DFT results

Within DD-r²SCANH, Ba4AsCl5 [#71] (fixed Ba4AsBr5 cell) is found to have a calculated lowest direct band-gap energy E_dir of 3.394 eV.
Within HSE06+D3, C18H10Cl2O2Se2 [#2] (P = 4 GPa) is found to have a calculated lowest direct band-gap energy E_dir of 1.637 eV.
Rb2CuAuCl2Br4 [#139] (P = 1 GPa) was studied in DFT-HSE06, where its calculated lowest direct band-gap energy E_dir equals 1.052 eV.
C11H15CuCl2N2O2 [#1] was studied in mTASK, where its calculated lowest direct band-gap energy E_dir equals 0.932 eV.
Within DFT-PBEsol, In4Al2P3As3 [#156] is found to have a calculated lowest direct band-gap energy E_dir of 0.584 eV.
Within DFT-HSE06, cubic copper(I) nitride ((110) plane strained biaxially by -1.6%) is found to have a calculated lowest direct band-gap energy E_dir of 1.401 eV. Measurements on Cu3N (Pm-3m) find a smallest direct gap of 2.15 eV (film, deposited in pure N2 at 5.0 Pa, Tauc plot).
C10H6O6 [#15] (P = 1.5 GPa) was studied in r²SCAN+D4, where its calculated lowest direct band-gap energy E_dir equals 2.440 eV.
Within HSE06+D3(BJ), montroydite (mercury(II) oxide) [#62] (-2.4% uniaxial strain parallel to [010]) is found to have a calculated lowest direct band-gap energy E_dir of 2.575 eV and a median optical transition energy of 6.810 eV.
Within HSE03+SOC, InGa3Al3Sb7 [#160] is found to have a calculated lowest direct band-gap energy E_dir of 0.343 eV and a hole effective mass (harmonic mean over directions) of 0.106 mₑ.
C6H2F4O2 [#14] was studied in DD-RSH-CAM, where its calculated lowest direct band-gap energy E_dir equals 6.720 eV.
Within DFT-r2SCAN, Sn3NO4F3 [#146] is found to have a calculated lowest direct band-gap energy E_dir of 1.847 eV.
Within DFT (LDA), Ga3Se2S [#156] ((0001) in-plane biaxial strain of +1.5%, no out-of-plane cell relaxation) is found to have a calculated lowest direct band-gap energy E_dir of 0.556 eV.
Sn2BiScSe2S3 [Cm] (+3.6% biaxial strain in the (001) plane) was studied in DFT-PBEsol, where its calculated lowest direct band-gap energy E_dir equals 0.488 eV.
Within WC, 21R-silicon carbide (-1% uniaxial strain parallel to [1-100]) is found to have a calculated lowest direct band-gap energy E_dir of 2.857 eV. When unstrained SiC (3C, F-43m) is measured, the smallest direct gap is 6.0 eV (298 K).
Within HSE12, In8As7Sb [P-4m2] is found to have a calculated lowest direct band-gap energy E_dir of 0.558 eV and a hole effective mass (harmonic mean over directions) of 0.080 mₑ.
Within TASK, KPH [#1] is found to have a calculated lowest direct band-gap energy E_dir of 3.848 eV.